Calculated properties

| compound | space group | system | theory | remark | result |
|---|---|---|---|---|---|
| a-SiBCN (8 at.% H, Si₂₈B₂₄N₅₄C₈H₁₀ supercell) | - | reaction Si-C + CH3OH → Si-OCH3 + H-C of one molecule with one Si-C bond, at one 1.82 Å bond picked for a low transition state, with the attacked Si bonded to 3 N and 1 C, and the leaving C to 1 B and 2 Si at angles of 106° and 133° to the bond | PBE0-D3(BJ) on r²SCAN+rVV10 geometries | the same calculation in r2SCAN+rVV10 missed its lab check on reaction energies; the glass is a bond-switching model; other bonds change too; this glass's gap and easiest reactions may be those of defects; the attacked bond doesn't fully break; counted from a lower form of the glass | reaction energy relative to the gas-phase molecule and the pristine glass (negative = exothermic) -0.85 eV |
| o-HfO₂ | #29 | Ti–O defect pair (Ti_{Hf}–Oᵢ), charge +1, spin 1/2, about C1 symmetry, nucleus: O with 3 Hf at 2.06 to 2.14 Å, 2.59 Å from the atom with the most spin | DFT-HSE06 | this charge is never the stable one; the electron may be partly the host's own | smallest-magnitude principal value of the ¹⁷O hyperfine tensor -1.55 MHz; intermediate-magnitude principal value of the ¹⁷O hyperfine tensor -1.64 MHz; oxygen-17 hyperfine interaction tensor eigenvalue farthest from zero -12.7 MHz; core contribution to the ¹⁷O Fermi contact term 2.84 MHz |
| m-phase HfO₂(001) contacted on both sides by TaN(001) | - | Hf atom (bonded to 5 O at 1.98 to 2.68 Å and 1 N at 2.10 Å; 2.6 Å from the defect's centre; 2.5 Å into the monoclinic HfO2(001) from the electrode's outer plane) at an O vacancy (1.9 Å into the monoclinic HfO2(001) from the electrode's outer plane) in a stack | DFT-r2SCAN | one small model of the interface; the stack has a lower, rebuilt form; atoms move off their sites | net atomic charge of Hf from Bader analysis of the ground state 2.28 e; screening charge (electrons gained) on the core-hole atom in bands within roughly 1 eV of E_F 0.38 |
| ferroelectric NbLiO₃ | - | K-on-Nb substitution (K_{Nb}), with the pure elements as reservoirs | DFT-HSE06 | a hybrid suits this metal reservoir poorly; not checked against measurements | formation energy with the Fermi level at midgap 10.12 eV; ground-state defect charge for E_F − E_V = E_g/2 -4 e; E_form at the VBM (q = +4) 4.94 eV; E_form at the VBM (q = +2) 7.87 eV; E_form at the VBM (q = 0) 11.57 eV; E_form at the VBM (q = -2) 15.76 eV |
| amorphous In-Ga oxide (In:Ga = 1:1) | - | O atom (bonded to 3 In at 2.00 to 2.05 Å), defect-free, quenched sample 6 | LAK on r²SCAN geometries | such values missed their lab check; a learned potential made the glass | NQCC C_Q for ¹⁷O 5.50 MHz |
| glassy In₂O₃ | - | O atom (bonded to 5 In; 2.48 Å from the defect) at an O vacancy holding two H (charge +2; as one H on metal and a hydroxyl; the missing O was bonded to 3 In; nearest metals In at 2.2 Å, In at 2.3 Å, In at 2.4 Å, In at 3.2 Å and In at 3.2 Å) | HSE06 on r²SCAN geometries | such values missed their lab check; a learned potential made the glass | NQCC C_Q for ¹⁷O -2.86 MHz |
| O₂(ads) → 2 O(ads) on Cp-covered Ir(211) (1.6 Cp nm⁻²) | - | 1.82 nm² cell | rev-vdW-DF2 | - | d_TS(O–O) of the breaking bond 1.52 Å; ν_imag of the transition state (magnitude, slab frozen) 262 cm^-1; q_Bader(ads) at the TS -0.83 e; ΔE_ZPE‡ for the forward reaction -0.02 eV |
| amorphous In-Ga-Zn-O (In:Ga:Zn = 2:3:1) | - | In atom (bonded to 4 O at 2.01 to 2.10 Å), defect-free, quenched sample 4 | LAK on r²SCAN geometries | such values missed their lab check, which had only other elements; a learned potential made the glass | C_Q(¹¹⁵In) -311 MHz |
| free-standing pentagonal PdSe₂ ML with Fe on one Pd site | - | - | DFT-HSE06 | - | charge state with the lowest formation energy at midgap E_F 0.00 e; highest thermodynamically stable charge state 1 e; minimum stable charge state 0.00 e |
| Ta2AlC | P63/mmc | Cd migration by the interstitial mechanism | DFT-r2SCAN | - | Cd magnetic moment in the lowest-energy configuration 0 Bohr magnetons; ΔV_rel (ground state) 16.7 Å³; closest Cd-Ta contact in the lowest-energy structure 2.88 Å; closest Cd-Al contact in the lowest-energy structure 3.02 Å |
| aqueous conversion of [Hf(C2H3O2)(OH)2(H2O)4]⁺ (dodecahedral, singlet, ligand bound by 2 carboxyl O) to [Hf(C2H3O2)(OH)2(H2O)3]⁺ (octahedral, singlet, ligand bound by 1 carboxyl O) | - | balanced by liquid water; ligand, in any protonation state: acetate | ωB97M-V/SMD//B3LYP-D4 with 12 explicit outer waters and a learned potential's vibrations | not checked against measurements; unsure by about 10 kJ/mol | Gibbs energy change under standard-state conditions at 25 °C 7.0 kJ/mol |
| (110) face of bare tantalum | - | ordered monolayer of the carboxylic acid C8H8O2 (R-COOH → RCOO* + ½ H2, R = benzyl), 4.35 molecules per nm², 2 per cell | rev-vdW-DF2 | this kind of calculation missed its lab check; such tilts were far too large; a carboxylate has bent over, and binds through its carbon too | average inclination of the tails to the substrate normal 33.5 deg |
| gaseous PH2(SH) | - | name: (sulfanyl)phosphine | G0W0@ωB97X-D3(BJ)//ωB97X-D3(BJ) | not checked against measurements | vertical ionization energy from occupied level 7 (counted from the HOMO, degenerate levels as one) 23.6 eV |
| C2H4 adsorbed on Ge(100)-(2×1), with one OH and one H on each dimer, and every OH on the same side of the row | - | coverage 0.78 per nm², reacted: 2 of its C on 1 Ge, inserted into a surface bond, and in the surface 1 Ge-Ge bond opened | ωB97M-V//r²SCAN+rVV10 | not checked against measurements; other products may be lower | ΔE_ads, reactive, from the gas phase (exothermic < 0) -1.06 eV |
| amorphous In-Ga-Zn oxide (In:Ga:Zn = 2:1:2) | - | Zn atom (bonded to 4 O; 2.83 Å from the defect) at an O vacancy holding one H (charge +1; as H on metal; the missing O was bonded to 2 In and 1 Zn; nearest metals In at 2.1 Å, Zn at 2.5 Å, Zn at 2.6 Å, In at 2.7 Å and Zn at 3.2 Å) | DFT-r2SCAN | not checked against measurements; a learned potential made the glass; without the cell's charged background, about 0.2 eV higher per unit of positive charge; with the core hole its sign may differ | Zn 1s XPS binding energy shift (initial-state approximation) referenced to the mean of all Zn sites in the defect-free film 0.23 eV; Zn 1s binding energy shift without final-state effects, relative to the same atom in the absence of the defect 0.07 eV |
| near-interface In_As in the HfO₂/In-terminated InAs(001) system | - | 8.2 Å into the InAs from interface 1, the upper cation-terminated (001) face of InAs against HfO2, at a site bonded to 4 In | TASK | one site in one model; one charge is only metastable; includes a wider rearrangement of the stack; not converged with the cell's size; its depth differs with its charge; the same calculation in HSE06 missed its lab check | E_t − E_v (+4/+2), InAs -0.36 eV |
| C | #227 | Na on a lattice site (Na_{C}), charge -2, spin 1/2, about C3v symmetry, nucleus: Na with 12 C at 1.86 to 2.57 Å, part of the defect, 1.86 Å from the atom with the most spin | DFT-HSE06 | - | ²³Na quadrupolar coupling constant C_Q 9.89 MHz; asymmetry of the EFG tensor 0.00; site spin magnetisation (Voronoi-cell integration) 0.051 electrons; s-projected spin magnetization within the atom's PAW sphere -0.001 electrons; l = 1 component of the spin population in the atom's PAW sphere 0.044 electrons |
| aqueous oxidation of the Si-C bond in Si(OH)F₂-CH₂SiH₃, a cluster model of SiC or SiCO, by the HO₂⁻ anion | - | 3 further explicit waters, etchant at 1 mol/L, multistep oxidation | ωB97M-V/C-PCM//B3LYP-D4 | this method missed its lab check; the change with temperature is unreliable; B3LYP-D4 and ωB97M-V disagree, so the saddle may be misplaced; probably too high, as this functional overestimates saddles with a long O-O bond | log10 of the Eyring rate constant per bond (s⁻¹) at 80 °C and 1 M etchant -4.4 |
| amorphous In-Zn-O with In:Zn = 1:5 | - | Zn atom (bonded to 4 O; 3.65 Å from the defect) at an O vacancy holding one H (charge -1; as H on metal; the missing O was bonded to 2 In and 2 Zn; nearest metals Zn at 1.8 Å, In at 2.3 Å, In at 2.4 Å, Zn at 2.7 Å and Zn at 3.6 Å) | DFT-r2SCAN | not checked against measurements; a learned potential made the glass; it may ionize in a larger cell; metals trap two of the electrons, and in HSE06 such forms are almost never as stable as charge +1; without the cell's charged background, about 0.2 eV higher per unit of positive charge; with the core hole its sign may differ | Zn 1s XPS binding energy shift (initial-state approximation) referenced to the mean of all Zn sites in the defect-free film 0.30 eV; Zn 1s binding energy shift without final-state effects, relative to the same atom in the absence of the defect 0.33 eV |
| Ga-doped polar orthorhombic ZrO₂ (Pca2₁) with Ga on 12.5% of cation sites and charge-compensating vacancies on 3.12% of O sites | - | (111) film at +2% biaxial strain, one quasi-random Zr28Ga4O62 cell, lowest unconstrained path found for polarization reversal in 32 formula units | r²SCAN+rVV10 | the polar phase is strongly distorted | transition-state cell volume normalized per cation site 33.86 Å³; calculated band gap (at the transition state) 4.09 eV |
| (0001) face of 4H-SiC with one hydrogen atom bonded to every surface silicon atom | - | etch step (*C)3Si• + CH2F2(g) → (*C)3SiF + CH2F(g) (the dangling bond taking F from CH2F2), 0.98 nm² cell | HSE06-D3(BJ)//r²SCAN+rVV10 | not checked against measurements; on the hexagonally stacked one of this polytype's two terraces | energy of adsorption before reaction (negative = favourable) -0.14 eV; E(separated products) − E(separated reactants) -1.36 eV; relative energy of the adsorbed product state (separated reactants = 0) -1.52 eV; desorption energy of the gas-phase product 0.16 eV |
| Al(CH₃)₃* → Al(CH₃)₂* + CH₃* on Al-terminated Al₃Ti(110) with 3.6 CH₃CH(CH₃)O nm⁻² preadsorbed | - | 1.4 nm² cell | harmonic transition-state theory on RPBE//rev-vdW-DF2 | an adsorbed state may be short-lived; the saddle has no imaginary mode on a rigid slab; the layer rearranges into a higher form than its reference, and a lower one may exist; the reactant is unbound in this method, so this means little | 200 °C forward rate constant, log10(k/s⁻¹) -10.1; 300 °C forward rate constant, log10(k/s⁻¹) -6.7; 400 °C forward rate constant, log10(k/s⁻¹) -4.3 |
| a Si vacancy near the interface of HfO2/SiO2 on Si(110) | - | 0.8 Å into the Si from interface 1, the upper (110) face of Si against SiO2, at a site bonded to 1 O + 3 Si | DFT-HSE06 | one site in one model; one charge is only metastable; includes a wider rearrangement of the stack; this method missed its lab check | energy of the +2/+1 charge transition level above the valence-band maximum of silicon -0.11 eV; (+2/+1) charge transition level below the CBM of Si 1.24 eV; Fermi level above the amorphous SiO₂ VBM at which charge states +2 and +1 have equal formation energy 3.43 eV; trap depth below the conduction band of amorphous SiO₂, +2/+1 transition 4.04 eV; Fermi level above the amorphous HfO₂ VBM at which charge states +2 and +1 have equal formation energy 2.74 eV; trap depth below the conduction band of amorphous HfO₂, +2/+1 transition 2.81 eV |
| Hf₀.₅Zr₀.₅O₂ (polar orthorhombic, No. 29) doped with Ba and Ta on 3.12% and 6.25% of the cation sites respectively | - | stress-free, one quasi-random Zr15Hf14Ta2BaO64 cell, uniform polarization reversal with the polar and spacer layers swapping roles | DFT-r2SCAN | the same calculation in r2SCAN+rVV10 missed its lab check; real films switch at far lower fields | intrinsic coercive field from the maximum slope of the switching path, forward 11.3 MV/cm; intrinsic switching field from the maximum slope of the energy path, backward 10.6 MV/cm |